Calculated properties

hybrid DFT (HSE06) gives NaMgP (P4/nmm) a theoretical least direct gap of 2.43 eV. r2SCAN+rVV10 predicts that Sn2I3Br (Pmn21) has a theoretical least direct gap of 2.31 eV. DFT (r2SCAN) predicts that SrSn3S4 (R3m) has a theoretical least direct gap of 1.11 eV. hybrid DFT (HSE06) predicts that Rb3Cd2Cl7 (I4/mmm) has a theoretical least direct gap of 4.52 eV.